MgAu2SiTe4 (I-42m) by TASK -> hole effective mass (harmonic mean over directions) 0.197 m_e